Computed values

With r2SCAN+D3(BJ)-ATM, we obtain for Be(Al) in AlV₃ (Pm3̄n) (1 of 8 replaced) a ΔE_sub of 0.67 eV.